bare Ir(111), band of the skeletal bend at C bonded to three C and Pt (mixed with the skeletal bend at CH bonded to two C, Ir and Pt; Ir-C stretch of CH2 bonded to C and Ir; the 2nd highest in wavenumber of 3 such; one mode per cell) at the reacting site after the step Pt(MeCp)Me3 → C9H15Pt* + H* (Pt(MeCp)Me3 dissociates at a C-H bond of the ring's methyl), 1.0 nm² cell
functional: r²SCAN+rVV10
remark: such values missed their lab check in r2SCAN+rVV10; the product may have lower forms
harm. freq.: 586 cm⁻¹
harmonic wavenumber after deuteration (H → D): 529 cm⁻¹

OH-terminated amorphous InGaZnO4 (6.9 OH nm⁻²), band of the O-H stretch of weakly hydrogen-bonded OH bonded to Ga (one mode per cell) at the reacting site after the step O-ZrCl3* + H2O → O-ZrCl2(OH)* + HCl (earlier: ZrCl4 binds at O-H and loses Cl as HCl), 1.2 nm² surface cell
functional: r²SCAN+rVV10
remark: such values missed their lab check in r2SCAN+rVV10; one small patch, and a learned potential made the glass; other bonds also changed, which the equation doesn't show; the product may have lower forms
harm. freq.: 3721 cm⁻¹
harmonic wavenumber after deuteration (H → D): 2709 cm⁻¹

c-In2O3, Zn_In-Si_In, charge 0, C1 symmetry, local vibrational mode: the 3rd highest of 4 found about its light atoms
functional: HSE06 at r²SCAN's lattice
remark: its lab check passed, but had no case like this; the structure may be metastable in r2SCAN
harm. freq.: 753 cm⁻¹

cubic Y2O3, O_i-Zr_Y, charge -1, C1 symmetry, local vibrational mode: the 2nd highest of 3
functional: RPBE at r²SCAN's lattice
remark: its lab check passed, but had no case like this; may lie within the host's longitudinal optical band
harm. freq.: 625 cm⁻¹

2H-AlN, N_i-S_N, charge 0, Cs symmetry, local vibrational mode: the 2nd highest of 2
functional: PBEsol at r²SCAN's lattice
remark: may lie within the host's longitudinal optical band
harmonic frequency calculated in the 72-atom host supercell with one k-point: 906 cm⁻¹

α-cristobalite SiO2(101) with 4.9 single silanols per nm², band of the symmetric Hf-C stretch of CH bonded to two C and Hf (mixed with the skeletal bend at Hf bonded to five C and three O; one mode per cell) at the reacting site before the step O-Hf(C5H5)(OH)2* + H2O → O-Hf(OH)3* + CpH (earlier: HfCp(NMe2)3 binds at O-H and loses NMe2 as HNMe2, then H2O replaces the grafted group's NMe2 with OH, releasing HNMe2 (twice)), 1.6 nm² cell
functional: r²SCAN+rVV10
remark: such values missed their lab check in r2SCAN+rVV10; less sure, as it couples to atoms that were held
harm. freq.: 301 cm⁻¹
harmonic wavenumber after deuteration (H → D): 287 cm⁻¹

Mo(110) (clean), band of the wag of CH2 bonded to two Mo and O (one mode per cell) at the reacting site after the step OMe* → H2C=O* + H* (earlier: OMe is adsorbed alone), 1.1 nm² surface cell
functional: rev-vdW-DF2
remark: such values missed their lab check in r2SCAN+rVV10; the product may have lower forms
harm. freq.: 1140 cm⁻¹

Ru(0001) covered by a quarter monolayer of hcp-hollow O in a (2×2) structure, band of the bend of CH bonded to two C and Pt (the 6th highest in wavenumber of 7 such; 2 modes per cell) at the reacting site after the step Pt(MeCp)Me3 → Pt(MeCp)Me2* + Me*, 1.0 nm² surface cell
functional: rev-vdW-DF2
remark: such values missed their lab check in r2SCAN+rVV10; the product may have lower forms
ω_harm (intensity-weighted mean): 850 cm⁻¹